Formula  Symmetry  Method  Mean atomic volume [Å3/atom]
rubidium potassium zinc antimonide (RbK3ZnSb2)  P63/mmc  r2SCAN+rVV10  39.2
Y-Pt-Al compound YPtAl  Pnma  r²SCAN  19.6
Rb3As2Cl9  P-3m1  r2SCAN+rVV10  27.6
Ti4MnIr5  P4/mmm  r²SCAN  14.8
Ta4ZnGeC2  P-6m2  r²SCAN  14.2
lanthanum silver nitride (La3AgN)  Cmcm  r2SCAN+rVV10  25.8
Mn-Ni-Zn compound MnNi6Zn  P4/mmm  r²SCAN  11.1
europium magnesium hydride (Eu6Mg7H26)  C2/m  r²SCAN  11.3